With PET-MAD-S 1.6+D3(BJ) (machine-learned potential), we obtain for neutral S_{Mo} (next to 2 S and 4 Se) in WMo3S6Se2 (Pmm2) (supercell size: 24 atoms, reference: pure elements) an energy of formation of 5.48 eV.